DFT results

## ordered NiGa$_{0.8}$Al$_{0.2}$(110) slab (P4/mmm), d$_{slab}$ = 4.1 Å
HSEsol results
remark: doubtful: it includes the strain energy of another functional's geometry
E$_{surf}$: 1.62 J/m²

## Ir$_{8}$Al$_{7}$Co (Cmmm), intermediate pair configuration
r²SCAN+rVV10 results
remark: doubtful
pairwise interaction energy ΔE$_{int}$ (positive = repulsive): 0.261 eV

## Mn$_{2}$FeSn (F-43m)
r2SCAN results
density of states within about 0.4 eV of the Fermi energy: 0.906 states/eV per atom
spin polarisation near the Fermi level: -55.76 %
highest spin magnetic moment among all atomic sites: 3.667 μB

## Ca$_{2}$Al$_{2}$O$_{5}$ (Ima2), substitutional rhenium impurity at the aluminum site (4-fold site), 1 out of 8
HSE06 results
remark: doubtful: two programs disagree under PBEsol
highest spin magnetic moment among all atomic sites: 0.942 μB